First-principles data

When SnMgO2 [P4mm] is calculated with r2SCAN+D3(BJ), the CBM effective mass is 0.50 m₀.
We ran PBE+U on Eu6Ag23P [Fm-3m] and found that its volume is 22.0 Å3/atom.
We ran GGA-PBEsol on CsErSe4 [P4/nbm] (remark: not the ground state) and found that its density of states within about 0.4 eV of the Fermi energy is 0.892 states/eV per atom, its electron spin polarization in an energy window around EF is -79.54 % and its highest spin magnetic moment among all atomic sites is 2.640 μB.
We ran vdW-DF-cx on NbWTi2O8 [Immm] (+1.5% uniaxial strain along [100]) and found that its volume is 11.0 Å3/atom.